DFT results

the gas-phase dissociative ionization e⁻ + AlMe2(nBu) → AlMe(nBu)⁺ + CH3 + 2 e⁻ was studied in r2SCAN-D4//ωB97X-D3(BJ) (remark: not checked against measurements), where its thermochemical reaction threshold ΔE(0 K) equals 8.97 eV. the gas-phase dissociative ionization e⁻ + Ta(NtBu)(NEtMe) → Ta(NtBu)⁺ + NEtMe + 2 e⁻ was studied in ωB97M-V//ωB97X-D3(BJ) (remark: not checked against measurements; a ground state's spin is unsure; spin-contaminated), where its thermochemical reaction threshold ΔE(0 K) equals 10.54 eV. the gas-phase dissociative ionization e⁻ + BMe2(StBu) → BMe(StBu)⁺ + CH3 + 2 e⁻ was studied in r2SCAN-D4//ωB97X-D3(BJ) (remark: not checked against measurements), where its thermochemical reaction threshold ΔE(0 K) equals 9.89 eV. Within r2SCAN-D4//ωB97X-D3(BJ), non-resonant production of the fragment ion pair Cu⁻ + CO⁺ by electron impact on gaseous Cu(CO) (remark: not checked against measurements) is found to have a thermochemical reaction threshold ΔE(0 K) of 13.54 eV.